First-principles data

When PdBaO₃ [P6₃/mmc] is calculated with evGW@r2SCAN, the computed smallest direct gap is 4.008 eV. When NiCoFe₄ [P2/m] is calculated with DFT (LDA), the D(E) averaged from about 0.4 eV below to about 0.4 eV above E_F is 1.196 states/eV per atom, the electron spin polarization in an energy window around E_F is -41.91 % and the maximum spin magnetic moment on a single atom is 2.475 μB.